DFT results

fluorinated β-Ga2O3(010), with 2.9 terminal F and 8.7 bridging F per nm², surface Ga atom (bonded to 3 O and F; 3.0 Å below the surface's top heavy atom; one of 4 alike)
functional: r²SCAN on r²SCAN+rVV10 geometries
remark: the surface is metastable, as it has a lower form
initial-state Bader charge of Ga (no core hole): 1.96 e
net Bader charge of the core-ionized gallium atom, core-hole charge included: 2.37 e